{"formula": "wurtzite beryllium monoxide", "sg": "P63mc, hexagonal", "case": "+0.8% uniaxial strain along [0001]", "xc": "r2SCAN", "theoretical band gap Eg [eV]": 8.4, "measured": "unstrained BeO (P63mc): band gap = 10.4 eV"}
{"formula": "tetragonal ordered Sr0.5Ca0.5S", "sg": "P4/mmm, tetragonal", "xc": "r2SCAN", "a-axis length [angstrom]": 4.161, "lattice parameter c [angstrom]": 5.882, "ρ [g cm⁻³]": 3.127, "mean NN distance [angstrom]": 2.941}
{"formula": "orthorhombic SnHfSrPbO6", "sg": "Pmmm, orthorhombic", "case": "on the lattice of BaSrHfSnO6", "xc": "HSE06@PBE", "theoretical band gap Eg [eV]": 4.6}
{"formula": "alpha-stannous sulfide", "sg": "Pnma, orthorhombic", "case": "+1.2% biaxial strain in the (100) plane", "xc": "rev-vdW-DF2", "theoretical band gap Eg [eV]": 1.0, "measured": "unstrained SnS (orthorhombic, Pnma): band gap = 1.1 eV (approximate)"}
{"formula": "triclinic Nb2Ta2HfC5", "sg": "P1, triclinic", "case": "P1 order", "xc": "AM05", "average DOS within approximately ±0.4 eV of the Fermi level [states/eV per atom]": 0.307}
{"formula": "LiAlS2", "sg": "R3m", "xc": "LAK", "remark": "doubtful", "hole conductivity effective mass (directional harmonic mean) [m₀]": 0.974}
{"formula": "orthorhombic VAsCl", "sg": "Amm2, orthorhombic", "case": "-3% biaxial strain in the (100) plane", "xc": "PBE+D3(BJ)", "longest As–neighbour distance in the first coordination sphere [angstrom]": 2.579, "lattice strain perpendicular to the (100) planes [%]": 1.567}
{"formula": "trigonal Ge2Ga2Te5", "sg": "P-3m1, trigonal", "case": "-1% biaxial strain in the (0001) plane", "xc": "rev-vdW-DF2", "V/N [Å³ per atom]": 27}